We ran r²SCAN on HSE06 geometries on Fe replacing Ga paired with Ca replacing Ga in wurtzite gallium nitride in P6₃mc, no. 186 (charge +1, spin 5/2, about Cs symmetry) (remark: the ground state is unsure) and found that its total spin population on the Ca atoms is 0.04 electrons, its total spin population on the Fe atoms is 3.40 electrons, its total spin population on the Ga atoms is 0.10 electrons and its total spin population on the N atoms is 1.46 electrons.